alpha-Al₂O₃ (R-3c, no. 167), palladium incorporated on the aluminum sublattice (Pd_Al), charge -1, spin 1, about C3 symmetry, nucleus: Al with 6 O at 1.81 to 1.99 Å, 3.56 Å from the atom with the most spin, mean of 3 alike / HSE06 (remark: the isotropic part lacks core polarization) / principal ²⁷Al hyperfine value (smallest in size): 0.44 MHz / principal ²⁷Al hyperfine value (middle in size): 0.84 MHz / principal ²⁷Al hyperfine value (largest in size): 2.12 MHz